compound, system, theory, remark, "O 1s binding energy shift in the initial-state approximation, relative to the O mean in the pristine film [eV]", initial-state O 1s core-level binding energy shift relative to the same atom in the defect-free structure [eV]
low-density a-InGaZnO4 model with ρ = 4.75 g·cm⁻³, "O atom (bonded to 1 In, 1 Ga and 1 Zn; 2.71 Å from the defect) at interstitial H (charge -1; as H on metal; nearest metals Ga at 1.6 Å, Ga at 2.0 Å, Ga at 2.8 Å, Zn at 3.3 Å and In at 3.4 Å)", DFT-r2SCAN, "not checked against measurements; a learned potential made the glass; usually not the lowest form at this charge; without the cell's charged background, about 0.2 eV higher per unit of positive charge; with the core hole its sign may differ", -0.03, -0.13
a-Ga2O3, "O atom (bonded to 4 Ga; to 3 Ga without the defect; 3.27 Å from the defect) at an O vacancy (charge +2; the missing O was bonded to 3 Ga; nearest metals Ga at 2.0 Å, Ga at 2.1 Å, Ga at 2.7 Å, Ga at 3.0 Å and Ga at 3.0 Å)", DFT-r2SCAN, "not checked against measurements; a learned potential made the glass; without the cell's charged background, about 0.2 eV higher per unit of positive charge; with the core hole its sign may differ", -0.23, 0.14
amorphous In-Ga-Zn-O (In:Ga:Zn = 2:1:1), "O atom (bonded to 2 In and 1 Ga; 2.68 Å from the defect) at an O vacancy holding two H (charge 0; as two H on metals; the missing O was bonded to 2 Ga and 1 Zn; nearest metals Ga at 1.9 Å, Zn at 1.9 Å, Ga at 2.2 Å, Ga at 2.8 Å and In at 3.6 Å)", DFT-r2SCAN, not checked against measurements; a learned potential made the glass; includes a lasting rearrangement of the glass; with the core hole its sign may differ, -0.10, 0.11
amorphous In-Zn-O with In:Zn = 1:1, "O atom (bonded to 3 In and 1 Zn; 3.32 Å from the defect) at an O vacancy (charge 0; the missing O was bonded to 1 In and 3 Zn; nearest metals In at 1.5 Å, Zn at 1.7 Å, Zn at 2.4 Å, Zn at 2.4 Å and In at 3.4 Å)", DFT-r2SCAN, not checked against measurements; a learned potential made the glass; with the core hole its sign may differ, 0.39, 0.07
amorphous Ga-Zn-O with Ga:Zn = 1:2, "O atom (bonded to 1 Ga and 2 Zn; 3.62 Å from the defect) at an O vacancy (charge +2; the missing O was bonded to 4 Zn; nearest metals Zn at 2.2 Å, Zn at 2.6 Å, Zn at 3.0 Å, Ga at 3.1 Å and Zn at 3.2 Å)", DFT-r2SCAN, "not checked against measurements; a learned potential made the glass; without the cell's charged background, about 0.2 eV higher per unit of positive charge; with the core hole its sign may differ", -0.80, -0.04
amorphous In-Ga-Zn-O (In:Ga:Zn = 1:4:1), "O atom (bonded to 3 Ga and 1 Zn; 3.11 Å from the defect) at an O vacancy holding one H (charge -1; as H on metal; the missing O was bonded to 1 In and 2 Ga; nearest metals Ga at 1.7 Å, In at 1.8 Å, Ga at 2.3 Å, Ga at 3.2 Å and Ga at 3.3 Å)", DFT-r2SCAN, "not checked against measurements; a learned potential made the glass; metals trap two of the electrons, and in HSE06 such forms are almost never as stable as charge +1; without the cell's charged background, about 0.2 eV higher per unit of positive charge; with the core hole its sign may differ", 0.35, -0.06
amorphous In-Ga-Zn oxide (In:Ga:Zn = 10:1:1), "O atom (bonded to 3 In; 3.96 Å from the defect) at interstitial H (charge -1; as a hydroxyl; nearest metals In at 2.6 Å, Ga at 2.7 Å, In at 2.7 Å, In at 2.7 Å and In at 2.8 Å)", DFT-r2SCAN, "not checked against measurements; a learned potential made the glass; it may ionize in a larger cell; metals trap two of the electrons, and in HSE06 such forms are almost never as stable as charge +1; without the cell's charged background, about 0.2 eV higher per unit of positive charge; with the core hole its sign may differ", -0.34, 0.03
amorphous In-Ga-Zn oxide (In:Ga:Zn = 4:2:3), "O atom (bonded to 1 In and 2 Ga; 3.23 Å from the defect) at an O vacancy holding two H (charge 0; as two H on metals; the missing O was bonded to 4 In; nearest metals In at 2.1 Å, In at 2.2 Å, In at 2.6 Å, In at 2.6 Å and In at 3.3 Å)", DFT-r2SCAN, not checked against measurements; a learned potential made the glass; with the core hole its sign may differ, -0.30, -0.26
amorphous In-Ga-Zn oxide (In:Ga:Zn = 1:1:4), "O atom (bonded to 4 Zn; 3.17 Å from the defect) at an O vacancy holding two H (charge +2; as one H on metal and a hydroxyl; the missing O was bonded to 4 Zn; nearest metals Zn at 2.0 Å, Zn at 2.3 Å, Zn at 2.3 Å, Zn at 2.3 Å and Zn at 3.5 Å)", DFT-r2SCAN, "not checked against measurements; a learned potential made the glass; without the cell's charged background, about 0.2 eV higher per unit of positive charge; with the core hole its sign may differ", -0.02, 0.06
amorphous In-Ga-Zn-O (In:Ga:Zn = 3:1:1), "O atom (neighbours Zn at 1.92 Å (which has 4 O), Zn at 1.94 Å (4 O), Zn at 1.96 Å (4 O), In at 2.17 Å (6 O); 2.98 Å from the defect) at an O vacancy (charge 0; the missing O was bonded to 2 In and 2 Zn; nearest metals In at 1.7 Å, Zn at 2.1 Å, In at 2.2 Å, Zn at 2.6 Å and Ga at 3.2 Å)", DFT-r2SCAN, not checked against measurements; a learned potential made the glass; with the core hole its sign may differ, 0.21, 0.32
amorphous In-Ga-Zn oxide (In:Ga:Zn = 1:1:2), "O atom (bonded to 2 In, 1 Ga and 1 Zn; 3.90 Å from the defect) at interstitial H (charge +1; as a hydroxyl; nearest metals Ga at 2.4 Å, Ga at 2.6 Å, In at 2.8 Å, Zn at 3.1 Å and In at 3.3 Å)", DFT-r2SCAN, "not checked against measurements; a learned potential made the glass; without the cell's charged background, about 0.2 eV higher per unit of positive charge; with the core hole its sign may differ", -0.22, 0.49
amorphous In-Ga-Zn-O (In:Ga:Zn = 2:2:1), "O atom (bonded to 2 In and 1 Zn; 3.21 Å from the defect) at interstitial H (charge +1; as a hydroxyl; nearest metals Zn at 2.5 Å, Zn at 2.7 Å, Ga at 2.8 Å, In at 2.8 Å and In at 2.9 Å)", DFT-r2SCAN, "not checked against measurements; a learned potential made the glass; without the cell's charged background, about 0.2 eV higher per unit of positive charge; with the core hole its sign may differ", -0.26, 0.38
amorphous In-Zn-O with In:Zn = 1:5, "O atom (bonded to 1 In and 3 Zn; 3.59 Å from the defect) at an O vacancy (charge 0; the missing O was bonded to 3 In and 2 Zn; nearest metals In at 1.5 Å, Zn at 2.2 Å, Zn at 2.3 Å, In at 2.6 Å and In at 2.6 Å)", DFT-r2SCAN, not checked against measurements; a learned potential made the glass; with the core hole its sign may differ, 0.30, 0.01
amorphous In-Ga-Zn-O (In:Ga:Zn = 3:1:2), "O atom (neighbours Ga at 1.83 Å (which has 4 O), Zn at 1.98 Å (4 O), In at 2.16 Å (5 O), In at 2.57 Å (5 O); 3.87 Å from the defect) at an O vacancy (charge +2; the missing O was bonded to 3 In and 1 Zn; nearest metals Zn at 1.9 Å, In at 2.3 Å, In at 2.4 Å, In at 2.6 Å and In at 3.4 Å)", DFT-r2SCAN, "not checked against measurements; a learned potential made the glass; includes a lasting rearrangement of the glass; without the cell's charged background, about 0.2 eV higher per unit of positive charge; with the core hole its sign may differ", 0.35, 0.59
amorphous In-Ga-O with In:Ga = 3:1, "O atom (bonded to 4 In; 3.51 Å from the defect) at interstitial H (charge -1; as a hydroxyl; nearest metals In at 2.6 Å, Ga at 2.6 Å, In at 2.8 Å, In at 2.8 Å and In at 3.1 Å)", DFT-r2SCAN, "not checked against measurements; a learned potential made the glass; it may ionize in a larger cell; metals trap two of the electrons, and in HSE06 such forms are almost never as stable as charge +1; includes a lasting rearrangement of the glass; without the cell's charged background, about 0.2 eV higher per unit of positive charge; with the core hole its sign may differ", -0.08, 0.15
a-In2O3, "O atom (bonded to 4 In; 2.21 Å from the defect) at interstitial H (charge -1; as a hydroxyl; nearest metals In at 2.6 Å, In at 2.7 Å, In at 2.7 Å, In at 2.8 Å and In at 2.9 Å)", DFT-r2SCAN, "not checked against measurements; a learned potential made the glass; it may ionize in a larger cell; metals trap two of the electrons, and in HSE06 such forms are almost never as stable as charge +1; without the cell's charged background, about 0.2 eV higher per unit of positive charge; with the core hole its sign may differ", 0.00, -0.49